DFT results

formula; symmetry; case; method; remark; specific surface energy [J m-2]
Mo2ZrSiC4(11-20) slab; No. 156; 5.1 Å thick; HSE; doubtful: it includes the strain energy of another functional's geometry; 2.08
Ga4RhSc5(110) slab; No. 123; 7.0 Å thick; HSE; doubtful: it includes the strain energy of another functional's geometry; 1.35
Ag2ScY3(110) slab; No. 123; 10.0 Å thick; r²SCAN; -; 1.03
AgPt2Mg6(10-11) slab; No. 164; 10.8 Å thick; GGA-PBEsol; -; 0.92
ZnTi5Sb2(101) slab; No. 140; 4.6 Å thick; LDA; doubtful: it includes the strain energy of another functional's geometry; 1.82
Pd5Pt(11-20) slab; No. 187; 5.4 Å thick; EAM (force field); -; 1.91
Al2CuRu3(10-10) slab; No. 164; 7.3 Å thick; HSE12s; doubtful: it includes the strain energy of another functional's geometry; 2.16
Al2CuNi3Hf2(11-20) slab; No. 156; 10.2 Å thick; r²SCAN; -; 2.27
Y2Ba2Ge2O(100) slab; No. 139; 4.6 Å thick; GGA-PBEsol; -; 0.83
Ag6Al; R-3; (0001) surface, 4.7 Å film; HSE; doubtful: it includes the strain energy of another functional's geometry; 0.78
AuRb2Cl(10-10) slab; No. 166; 5.4 Å thick; mBEEF; doubtful: it includes the strain energy of another functional's geometry; 0.22
Pd4Rh(10-11) slab; No. 166; 4.7 Å thick; GGA-PBEsol; -; 2.09
RhYSb(110) slab; No. 216; 6.9 Å thick; GGA-PBEsol; -; 1.21
Ti2VC; P63/mmc; (11-20) surface, 4.4 Å film; PET-OMat-S (machine-learned potential); -; 2.11
NiPt4(110) slab; No. 87; 8.6 Å thick; PET-OMat-S (machine-learned potential); -; 2.31
rock-salt ZnO; Fm-3m; (110) surface, 7.6 Å film; r²SCAN; -; 1.81